Computed values

Task: estimate the r2SCAN result for an In atom (bonded to 5 O; 3.97 Å from the defect) at an O vacancy (charge +2; the missing O was bonded to 2 Ga and 1 Zn; nearest metals Ga at 2.3 Å, Ga at 2.8 Å, Zn at 3.4 Å and In at 4.0 Å) in InGaZnO4 (amorphous, low density, 5.24 g/cm³) (remark: such values missed their lab check, which had only other elements; a learned potential made the glass).
Answer: C_Q(¹¹⁵In) 156 MHz and η (EFG) 0.56